First-principles data

RPBE predicts that the scandium vacancy on the scandium-terminated (100) face of C15-type Al₂Sc (unreconstructed surface, lowest-energy termination) (remark: the same calculation in r2SCAN missed its lab check on pure metals' adatoms; may include the magnetism of the slab's underside; uses lower magnetic states in which it wasn't relaxed; this ideal face wouldn't be stable in equilibrium) has an energy barrier to surface migration in the faster of two mutually perpendicular directions of 1.89 eV and a migration energy along the slower of two perpendicular surface directions of 2.74 eV.

LAK on r²SCAN geometries gives a Ga atom (bonded to 4 O at 1.81 to 1.90 Å) in amorphous In-Ga-Zn oxide (In:Ga:Zn = 1:1:2) (defect-free, quenched sample 2) (remark: such values missed their lab check; a learned potential made the glass) a C_Q (e²qQ/h) of ⁷¹Ga of -23.3 MHz.

LAK on r²SCAN geometries predicts that an O atom (bonded to 1 In, 1 Ga and 1 Zn; 3.99 Å from the defect) at an O vacancy holding one H (charge -1; as H on metal; the missing O was bonded to 2 Ga and 1 Zn; nearest metals In at 2.0 Å, In at 2.1 Å, In at 2.4 Å, Ga at 2.8 Å and Ga at 3.5 Å) in amorphous InGaZnO₄ (a-InGaZnO₄) (remark: such values missed their lab check; a learned potential made the glass; it may ionize in a larger cell; metals trap two of the electrons, and in HSE06 such forms are almost never as stable as charge +1) has a ¹⁷O C_Q of 4.49 MHz.

optB88-vdW on rev-vdW-DF2 geometries gives an ordered monolayer of the thiol C7H8S (R-SH → RS* + ½ H2, R = benzyl) on clean Cu(111) single-crystal surface (5.21 × 10¹⁴ molecules/cm², 2 per cell) (remark: this kind of calculation missed its lab check; without the metal adatoms that real thiolates bind; such changes were mostly too negative; noisy by about 0.05 eV) a change in work function after coating (Δφ) of -1.27 eV.

r2SCAN meta-GGA gives Co replacing Cd at the I_2 fault, (0001) plane, in hexagonal CdSe (space group P6₃mc) (defect charge of 0) a net atomic charge of Co from Bader analysis, site nearest the fault plane of 0.86 e, a nearest-neighbor distance of Co on the site nearest the fault plane of 2.451 Å, a Q_Bader(Co), far from the fault of 0.86 e, a shortest bond length of Co in the bulk-like region away from the fault of 2.452 Å and a relaxation volume far from the fault of -16.2 Å³.

r²SCAN+rVV10//PBE0-D3(BJ) gives the gas-phase reaction cyclo[C(CH3)(SiCl3)CHCHCHCH] → cyclo[C(CH2)CHCHCHCH] + SiHCl3 (remark: the same calculation in ωB97M-V missed its lab check on main-group barriers) a ΔH‡(298 K), single step of 312.5 kJ mol⁻¹.

r2SCAN meta-GGA predicts that Ti segregated to the (21-31) twin boundary of hcp Ru (one impurity atom per 0.93 nm²) (remark: this method missed its lab check) has a segregation energy at the most stable site, relative to a substitutional site in bulk Ru (negative = favorable segregation) of -0.50 eV.

r²SCAN+rVV10 predicts that the reaction [S]* + Hf(OtBu)4 → OtBu* + [S]Hf(OtBu)3* (Hf(OtBu)4 = tetrakis(tert-butoxo)hafnium) at a full inhibitor layer of butanethiol (bound by BuSH → C4H9* + S* + ½ H2; 2.7 per nm²) on clean (110) facet of W (1.48 nm² supercell) has a reacting Hf-S distance at the transition state of 2.82 Å, a reacting Hf-O distance at the transition state of 2.72 Å and a reacting O-W distance at the transition state of 2.18 Å.

r²SCAN on HSE06 geometries gives N substituting for O next to B substituting for Si (N_O–B_Si) in alpha-quartz SiO₂ (space group P3₂21) (charge +1, spin 1/2, about C1 symmetry, nucleus: O with 1 B at 1.33 Å and 1 Si at 1.64 Å, 2.44 Å from the atom with the most spin) a ¹⁷O C_Q of -5.44 MHz and a local spin population from Voronoi analysis of 0.027 electrons.

HSE06 on r²SCAN geometries predicts that an H atom (neighbours Ga at 1.57 Å (which has 3 O); nearest O at 2.38 and 2.42 Å) at an O vacancy holding one H (charge -1; as H on metal; the missing O was bonded to 2 Ga and 1 Zn; nearest metals Ga at 1.4 Å, Zn at 1.5 Å, Ga at 2.1 Å, Zn at 3.1 Å and Ga at 3.3 Å) in amorphous oxide of Ga and Zn in the atomic ratio 2:1 (remark: such values missed their lab check, which had only other elements; a learned potential made the glass; metals trap two of the electrons, and in HSE06 such forms are almost never as stable as charge +1) has a C_Q (e²qQ/h) of ²H of 0.077 MHz and an EFG tensor asymmetry of 0.12.

ωB97M-V//r²SCAN+rVV10 predicts that the reaction Ru(dmbd)(CO)2* + H2 → Ru(dmbd)(CO)(H2)* + CO (with the co-reactant's H-H bond parted) on amorphous Si3N4 with 4.3 NH2 and 4.3 NH per nm², carrying the product of Ru(dmbd)(CO)3 → Ru(dmbd)(CO)2* + CO (1.16 nm² supercell) (remark: not checked against measurements; its edge-sharing tetrahedra may be unusually reactive; one patch of a glass that a learned potential made; the ligand could probably leave far faster unaided; the slab has a lower form) has an activation energy from the adsorbed state of 1.83 eV and an E_TS − E(separated reactants) of 1.74 eV.

DFT (PBEsol) predicts that cubic C (space group Fd-3m) (under (001)[110] shear, all other stress components relaxed) (remark: past the first instability in r2SCAN) has a τ_true at shear strain γ = 21% of 95.8 GPa, a τ_true at shear strain γ = 22% of 96.2 GPa and a τ_true at shear strain γ = 22.8% of 95.6 GPa.